Calculated properties

Be7SiN6 (R-3m, No. 166) by DFT-r2SCAN -> D_calc 2.86 g/cm^3, decomposition energy (negative if stable) 45 meV/atom, cohesive energy 5.51 eV per atom
SrY3Te4 (R-3m, No. 166) by DFT-r2SCAN -> width of the transparency window above the lowest plasmon 0.00 eV, hyperbolic bandwidth 0.14 eV, chroma √(a*² + b*²) 23, L* value 40, red–green coordinate a* 22, color coordinate b* -4
Al3Ti4Ta2NbO20 (Cm, No. 8) by DFT-r2SCAN -> cell volume per atom 10.3 Å3/atom
MgTiB4 (P6/mmm, No. 191) by DFT-r2SCAN -> enthalpy of formation -0.62 eV per atom